Calculated properties

According to rev-vdW-DF2, the band of the antisymmetric C-H stretch of CH3 bonded to three Mo (one mode per cell) at the reacting site after the step GaMe3 → GaMe2* + Me* on bare (110)-oriented Mo (1.1 nm² supercell) (remark: such values missed their lab check in r2SCAN+rVV10; the product may have lower forms) has a ν̃_harm of 2665 cm-1. According to r²SCAN, substitutional Al on the Zn site (Al_{Zn}) in ZnO (charge +1, C3v symmetry, local vibrational mode: the 3rd highest of 5, mostly of atoms other than the defect's Al) (remark: its lab check passed, but had no case like this) has a ν_harm of 657 cm-1. According to r2SCAN+rVV10, the band of the Ti-F stretch of F bonded to Ti (one mode per cell) on fluorinated rutile TiO2(110), with 5.2 terminal F and 5.2 bridging F per nm² (1.1 nm² supercell) (remark: such values missed their lab check in r2SCAN+rVV10; one of several forms of this termination) has a ν̃_harm of 771 cm-1. According to rev-vdW-DF2, the band of the antisymmetric N-C stretch of CH3 bonded to N (2 modes per cell) at the reacting site after the step Si-H* + HfCp(NMe2)3 → Si-Hf(C5H5)(NMe2)2* + HNMe2 on H-terminated Si(100)-(2×1) (one H per dimer atom) (1.2 nm² supercell) (remark: the product may have lower forms) has a harmonic vibrational frequency (intensity-weighted average) of 1146 cm-1.